the Boltzmann equation for a metal (r²SCAN, scaled by Ziman's formula, with PBEsol's spin-orbit correction) run on Y2Pt6Ge (#12) finished: ρ_ph(77 K) from Ziman's formula (r2SCAN, with any SOC correction) = 6.10 μΩ cm
r2SCAN meta-GGA run on Mg3BeS4 (#31) finished: modulus of rigidity (G) = 27 GPa, modulus of elasticity = 72 GPa
the Bethe-Salpeter equation for an X-ray absorption spectrum (on r²SCAN's bands) run on MgAl10N2O19 (#12), element: N finished: X-ray absorption cross section at the first maximum of the nitrogen K edge from the Bethe–Salpeter equation = 7.77 Mb
r²SCANh run on KNbO2F2 (Pbcm) finished: calculated E_gap = 3.8 eV
r²SCAN+U run on Pt2VO6 (#10) finished: magnetic moment per atom = 0.0 Bohr magnetons per atom
r2SCAN meta-GGA run on K2Ge2TaNbO10 (#33) finished: calculated smallest direct gap = 4.10 eV
r2SCAN meta-GGA run on fluorite-type lanthanum dihydride finished: D_calc = 5.15 g/cm3, energy relative to competing phases = -17 meV/atom, cohesion energy = 3.61 eV atom⁻¹, electronic density of states at the Fermi level N(E_F) = 0.31 per eV per atom [lab value: density = 5.14 g/cm³ (fcc)]
Boltzmann equation in r²SCAN run on AlAsO4 (Cmmm), temperature: 300 finished: BTE-calculated mean phonon thermal conductivity κ_ph at 300 K using the r²SCAN functional = 48.94 W m-1 K-1, smallest principal value of the lattice thermal conductivity tensor at 300 K calculated with the r²SCAN functional = 25.7 W m-1 K-1, ratio of largest to smallest principal lattice thermal conductivity at 300 K from the phonon Boltzmann equation at the r²SCAN level = 2.68, mean fractional phonon linewidth at T = 300 K from r²SCAN Boltzmann transport calculations = 0.78 %, relative coherence contribution to the lattice thermal conductivity at 300 K (BTE, r2SCAN) = 0.70 %
HSE06, of the electrons alone, at long wavelengths run on BaWO3F2 (#59) finished: double refraction = 0.260, refractive index = 1.774
HSE06 hybrid DFT run on Te5S (C2) finished: calculated smallest direct gap = 0.94 eV
r2SCAN meta-GGA run on Y7Ta3O18 (10-1) surface (#2) finished: specific surface energy = 1.4 J/m^2
r²SCAN+U run on K3MoO4 (#14), temperature: 300 (remark: without scattering by spins) finished: r2SCAN+U Boltzmann-transport lattice thermal conductivity κ_l along the highest-κ direction at 300 K = 0.95 W m-1 K-1, average lattice thermal conductivity of the isotopically pure crystal at 300 K (BTE, r2SCAN+U) = 0.81 W m-1 K-1, BTE-calculated LTC along the a axis at 300 K using r2SCAN+U = 0.95 W m-1 K-1, r2SCAN+U phonon thermal conductivity in the b direction at 300 K from the Boltzmann transport equation = 0.83 W m-1 K-1, phonon thermal conductivity in the c direction at 300 K from the BTE with r2SCAN+U force constants = 0.66 W m-1 K-1
DFT (PBEsol) run on Ti4RhN2 (#139) finished: E_f = -1.4 eV atom⁻¹
r2SCAN meta-GGA run on Y2BiO2 (I4/mmm) finished: energy width ΔE of the transparent range above the lowest plasmon resonance = 0.40 eV, width of the photon-energy interval showing hyperbolic behaviour = 1.96 eV, CIE 1976 a,b chroma = 47, L* value = 69, CIE a* = 28, CIELAB b* = 38
PBEsol, with HSE06's band energies run on Sc4C3 (#220), carriers: electrons finished: electron mobility μ_e along the most favorable axis, from full electron–phonon matrix elements = 250 cm²/(V s), n-type weighted mobility μ_n(m_d*/m_0)^(3/2) = 270 cm²/(V s), electron transport relaxation time τ_e = 55 fs, thermopower magnitude at an electron density of 10¹⁸ cm⁻³ from the same model = 440 uV/K, share of electron resistivity from LA and TA phonon scattering (nearest 5%) = 5 %, conduction-band density-of-states mass from the HSE06 band structure = 1.05 m_0
HSE06 hybrid DFT run on glaserite-type Cs3NaMo2O8 finished: calculated smallest direct gap = 6.11 eV
r²SCAN+rVV10 run on tungsten sulfoselenide (WSeS) (#187), temperature: 300 finished: phonon thermal conductivity along the c axis at 300 K from r2SCAN Boltzmann transport calculations = 1.57 W m-1 K-1
r2SCAN meta-GGA run on Co3Ni2Pt3Cu (C2) finished: D_calc = 13.86 g/cm3, energy relative to competing phases = 58 meV/atom, cohesion energy = 5.01 eV atom⁻¹, electronic density of states at the Fermi level N(E_F) = 0.64 per eV per atom
r²SCAN+rVV10 run on yttrium oxyselenide (Y2O2Se) (#194) finished: E_f = -3.5 eV atom⁻¹
Boltzmann equation in the hybrid HSE06 run on MgTiSb2O8 (#35), temperature: 300, grain: 20 finished: orientationally averaged κ_ph at T = 300 K from the BTE with HSE06 force constants = 19.26 W m-1 K-1, HSE06-BTE phonon thermal conductivity at 300 K, minimised over all directions = 15.68 W m-1 K-1, κ_ph anisotropy ratio (max/min, 300 K, HSE06-BTE) = 1.50, mean frequency-normalised phonon linewidth at 300 K from HSE06 Boltzmann transport = 1.14 %, coherence (tunnelling) conductivity normalised to total κ_L at 300 K (HSE06 + BTE) = 1.81 %, HSE06 mean lattice thermal conductivity κ_lat at 300 K including boundary scattering in 20 nm grains = 5.9 W m-1 K-1
r2SCAN meta-GGA run on YNb3O6 (R32) finished: cell volume per atom = 13 Å³/atom
r²SCAN+rVV10 run on MgCuSb (001) surface (#120) finished: ionization potential = 4.2 eV
r2SCAN meta-GGA run on Tb2Fe12As7 (12-30) surface (#174) finished: specific surface energy = 1.2 J/m^2
r²SCAN+rVV10 run on YAg3Pd3O8 (R-3m) finished: modulus of rigidity (G) = 28 GPa, modulus of elasticity = 78 GPa